Q: What does HSE06 give for Ta substituting for Mo (8-fold site) in Nb3WMo4 [P4/mmm] (25% Ta)?
A: The DOS near EF (about ±0.4 eV) is 0.606 states/eV per atom.